Calculated properties

When an ordered monolayer of the phosphonic acid C7H9O3P (R-PO(OH)2 → RPO3H* + H*, R = benzyl, H* on a surface anion) on bare GaN(10-10) (3.04 molecules per nm², 1 per cell) is calculated with BEEF-vdW on rev-vdW-DF2 geometries (remark: this kind of calculation missed its lab check; such changes were mostly too negative; protons moved, so the layer isn't quite the equation's product), the surface-dipole contribution to the work function change on coating (vacuum-level step, no band bending) is 0.84 eV. When a surface Ti atom (bonded to 5 N, and to 2 C of the adsorbate; 0.3 Å above the adsorbate-free surface's top heavy atom) beside intact adsorbed RuCpEt(CO)2 on bare TiN(100) (coverage 0.86 per nm²) is calculated with PBEsol ΔSCF on r2SCAN+rVV10 geometries (remark: its lab check passed, but had no case like this), the Ti 2p3/2 CLS relative to the substrate component is 0.13 eV. We ran r2SCAN+rVV10 on rev-vdW-DF2 geometries on an ordered monolayer of the carboxylic acid C13H26O2 (R-COOH → RCOO* + ½ H2, R = dodecyl) on clean TiC(100) surface (5.36 molecules per nm², 1 per cell) (remark: this kind of calculation missed its lab check; such changes were mostly too negative) and found that its work function difference (coated minus uncoated) is -0.34 eV. We ran LAK on r2SCAN geometries on an In atom (bonded to 5 O; to 6 O without the defect; 2.25 Å from the defect) at an O vacancy (charge +2; the missing O was bonded to 1 In and 2 Ga; nearest metals In at 2.2 Å, Ga at 2.4 Å, Ga at 2.8 Å, Ga at 2.9 Å and Zn at 3.0 Å) in amorphous In-Ga-Zn-O (In:Ga:Zn = 1:3:2) (remark: such values missed their lab check, which had only other elements; a learned potential made the glass) and found that its ¹¹⁵In C_Q is -253 MHz. We ran r2SCAN meta-GGA on an O atom (bonded to 3 Ga; 2.46 Å from the defect) at an O vacancy (charge +2; the missing O was bonded to 4 Ga; nearest metals Ga at 2.1 Å, Ga at 2.2 Å, Ga at 2.3 Å, Ga at 2.5 Å and Ga at 3.4 Å) in Ga₂O₃ in the amorphous state (remark: such values missed their lab check; a learned potential made the glass) and found that its ¹⁷O C_Q is 5.66 MHz and its electric-field-gradient (EFG) asymmetry η is 0.87. When Ta migration by the vacancy mechanism in ZrC (space group Fm-3m) (on Zr's site, paired with a vacancy of Zr, rich limits set by the pure elements or spontaneous vacancies, ignoring other compounds) is calculated with optB86b-vdW on r2SCAN geometries (remark: the same calculation in r2SCAN missed its lab check; a lower path may be missing; diffusion in real samples may be far faster), the activation energy for diffusion including vacancy formation in the zirconium-rich limit is 12.95 eV and the activation energy for diffusion including vacancy formation in the carbon-rich limit is 11.76 eV. When the reaction Mo((CH3)3CN)2Cl2* → Mo((CH3)3CN)Cl2* + (CH3)3CN* on Mo(110) precovered with 11.4 Si per nm² (1.75 nm² cell) is calculated with RPBE//rev-vdW-DF2 (remark: the barrier may be too high, as the path starts above the reactants' lowest state; the surface itself rearranges), the transition-state level on the energy profile, with the gas-phase reactant as zero is 1.27 eV. We ran LAK ΔSCF on r2SCAN geometries on an O atom (of a hydroxyl; neighbours Ga at 2.12 Å (which has 5 O), In at 2.19 Å (6 O), In at 2.29 Å (6 O); H at 0.986 Å; 0.99 Å from the defect) at interstitial H (charge +1; as a hydroxyl; nearest metals Ga at 2.7 Å, Ga at 2.7 Å, In at 2.8 Å, In at 2.8 Å and In at 3.0 Å) in amorphous In-Ga-Zn oxide (In:Ga:Zn = 4:1:1) (remark: a learned potential made the glass; without the cell's charged background, about 0.2 eV higher per unit of positive charge) and found that its ΔBE(O 1s) relative to the O mean in the defect-free film is 1.22 eV. We ran rev-vdW-DF2 on an ordered monolayer of the amine C18H39N (R-NH2 → RNH2*, R = octadecyl) on bare Ta(110) (5.21 molecules per nm², 2 per cell) (remark: not checked against measurements) and found that its monolayer formation energy per molecule from the uncoated substrate and the vapor (negative values favorable) is -2.38 eV, its areal reaction energy ΔE/A (uncoated surface and gas as reference, ΔE < 0 favorable) is -12.4 eV/nm² and its work function of the bare surface is 5.01 eV. When (001)-oriented polar orthorhombic HfO₂ (space group Pca2_1) between short-circuited carbon-terminated TiC(111) electrodes (8 cation planes thick, rock-salt TiC strained to fit the film, single domain, polarization counted from cubic fluorite) is calculated with LDA on r2SCAN+rVV10 geometries (remark: not checked against measurements; an electrode reconstructed; an interface reacted), the internal electric field along the film normal (positive along the polarization) is 6.4 MV/cm. We ran r2SCAN ΔSCF on r2SCAN+rVV10 geometries on a B atom (bonded to 3 Cl, and to O of the surface) of intact adsorbed BCl3 on surface-hydroxylated m-ZrO₂(-111) (4.5 OH_br/nm²) (coverage 0.75 per nm²) (remark: not checked against measurements; a bond of the surface opens) and found that its B 1s XPS peak shift in binding energy, referenced to B with 3 bonded Cl neighbours in BCl₃ vapour is -2.00 eV, its initial-state contribution to the B 1s core-level shift relative to B bonded to 3 Cl in gas-phase BCl₃ is -0.56 eV and its screening contribution to the B 1s binding energy shift with respect to B bound to 3 Cl atoms in gaseous BCl₃ is -1.44 eV. When F migration by the interstitial mechanism in VN (space group P-6m2) (on the way F takes a site of N and pushes that atom out) is calculated with r2SCAN meta-GGA (remark: not checked against measurements; a lower path may have been missed), the migration barrier for 3D diffusion without ZPE correction is 4.05 eV and the zero-point-corrected energy barrier to three-dimensional migration is 4.00 eV. We ran RPBE//rev-vdW-DF2 on the dissociation of adsorbed CH₃CH(CH₃)OH into adsorbed CH₃CH(CH₂)OH and H on Cl-precovered Ir(111) (7.8 Cl atoms per nm²) (1.03 nm² cell) (remark: the layer rearranges into a higher form than its reference, and a lower one may exist; the search may have missed a lower arrangement of the layer) and found that its transition-state level on the energy profile, with the gas-phase reactant as zero is 2.25 eV and its difference in gas-referenced transition-state energy between the covered and clean surfaces (covered − clean) is 1.30 eV. We ran PBEsol on rescaled r2SCAN geometries on the Al-Ti complex formed by replacing two Ru atoms with one Al and one Ti in elemental ruthenium (space group P6₃/mmc) (96-site supercell) (remark: the same calculation in r2SCAN missed its lab check on indium's pairs in Cu and Ag) and found that its binding energy Eb in the most energetically favorable arrangement identified (positive values indicate attraction) is 0.047 eV. When CH₄ adsorption on fluorinated rutile-phase GeO₂(110) (5.6 F_t and 5.6 F_br per nm²) (coverage 0.93 per nm², intact) is calculated with HSE06-D3//r2SCAN+rVV10 (remark: not checked against measurements; depends on the slab's thickness), the adsorption energy (negative if bound) is -0.16 eV. We ran harmonic transition-state theory on RPBE//rev-vdW-DF2 on the elementary step SiHCl₃* → SiCl₃* + H* on the Si termination of TaSi₂(10-12) at 7.9 nm⁻² Cl precoverage (1.53 nm² cell) (remark: the surface itself rearranges; counts from the reactant's rearranged layer; the top may be too high, as its layer is in a higher form than the reactant's; may include a further rebuilding of the surface; may be too fast, as any rise to the separated fragments isn't counted) and found that its log10 of the reactive uptake coefficient at 300 °C, excluding site blocking by the layer is -28.2. We ran r2SCAN meta-GGA on an O atom (bonded to 1 In, 1 Ga and 1 Zn; 2.80 Å from the defect) at interstitial H (charge -1; as a hydroxyl; nearest metals Zn at 2.4 Å, Zn at 2.4 Å, Ga at 2.8 Å, In at 2.9 Å and Ga at 3.0 Å) in amorphous In-Ga-Zn-O (In:Ga:Zn = 2:1:1) (remark: such values missed their lab check; a learned potential made the glass; it may ionize in a larger cell; metals trap two of the electrons, and in HSE06 such forms are almost never as stable as charge +1) and found that its ¹⁷O C_Q is 5.25 MHz and its electric-field-gradient (EFG) asymmetry η is 0.33. We ran r2SCAN with HSE06 band edges on Rh on Zn's site in MgZn3Se4 (space group P-43m) (an ordered alloy, with the pure elements as reservoirs) (remark: not checked against measurements) and found that its E_form (EF at midgap) is 2.48 eV and its most stable charge state with the Fermi level at midgap is 0.00 e. We ran DD-r2SCAN on Ti at the La position (Ti_{La}) in hexagonal lanthanum sesquioxide (space group P-3m1) (net spin 1 μB at charge +2 and 0 μB at charge +1) (remark: such values missed their lab check) and found that its emission linewidth at 0 K for electron capture by the +2 charge state is 0.48 eV. We ran HSE06 ΔSCF on r2SCAN geometries on a Ga atom (neighbours O at 1.87, 1.91, 1.91 and 1.95 Å; H at 1.74 Å; nearest metal Ga at 2.76 Å; 1.74 Å from the defect) at an O vacancy with two H 4.2 and 7.2 Å away (charge +2; as one H on metal and a hydroxyl; the missing O was bonded to 3 Ga; the metals nearest to the vacant site are Ga at 1.9 Å, Ga at 2.2 Å, Ga at 2.3 Å, Ga at 3.0 Å and Ga at 3.0 Å) in amorphous In-Ga-O with In:Ga = 1:5 (remark: not checked against measurements; a learned potential made the glass; without the cell's charged background, about 0.2 eV higher per unit of positive charge) and found that its ΔBE(Ga 2p) relative to the Ga mean in the defect-free film is 0.06 eV. We ran r2SCAN + T-matrix and Boltzmann transport on Ta on Ge's site in diamond-cubic Ge (space group Fd-3m) (charge +1, Ta relaxed off the site, like an interstitial beside a vacancy, no free-carrier scattering) (remark: this method missed its lab check on dopants that give free carriers) and found that its phonon thermal conductivity at 300 K and a defect density of 1 × 10¹⁷ cm⁻³ is 60.2 W m-1 K-1, its κL at 300 K with 1 × 10¹⁸ defects/cm³ is 59.0 W m-1 K-1, its kL (300 K, defect conc. 1e19 cm⁻³) is 50.1 W m-1 K-1 and its lattice contribution to the thermal conductivity at 300 K with 1 × 10²⁰ defects per cm³ is 27.4 W m-1 K-1. When an O atom (bonded to 1 In and 3 Zn; 2.98 Å from the defect) at an O vacancy with one H 3.6 Å away (charge -1; as H on metal; the missing O was bonded to 3 In and 1 Ga; the metals nearest to the vacant site are Zn at 1.5 Å, Ga at 1.6 Å, In at 2.5 Å, Zn at 2.8 Å and Zn at 3.5 Å) in amorphous In-Ga-Zn-O (In:Ga:Zn = 3:1:2) is calculated with LAK on r2SCAN geometries (remark: such values missed their lab check; a learned potential made the glass; it may ionize in a larger cell; metals trap two of the electrons, and in HSE06 such forms are almost never as stable as charge +1), the ¹⁷O C_Q is 1.98 MHz. When the reaction Rh(EtCp)(chd)* → Rh(cyclo[CH2CHCHCHCHCH])(EtCp)* + H* on Rh(211) precovered with 7.9 O per nm² (1.78 nm² cell, chd: 1,3-cyclohexadiene) is calculated with harmonic transition-state theory on r2SCAN+rVV10//rev-vdW-DF2 (remark: the same calculation in rev-vdW-DF2 missed its lab check on clean surfaces' barriers; the layer rearranges into a higher form than its reference, and a lower one may exist; an adsorbate's ring lies on the surface, and has nearly left its metal; the slab's lower magnetic state isn't used; may be too fast, as any rise to the separated fragments isn't counted), the log10 of the forward rate constant in s⁻¹ at 200 °C is 2.4, the log10 of the forward rate constant in s⁻¹ at 300 °C is 4.3 and the log10 of the forward rate constant in s⁻¹ at 400 °C is 5.6. We ran TASK on Ta on Hf's site near the interface of monoclinic HfO2(001) on amorphous SiO2 (1.0 Å into the monoclinic HfO2 from interface 2, at a site bonded to 7 O) (remark: one site in one model; shallow levels aren't counted) and found that its thermodynamically stable charge state at EF = E_VBM of monoclinic HfO₂ is 1 e and its lowest-formation-energy charge state for EF at the conduction band edge of m-HfO₂ is -1 e.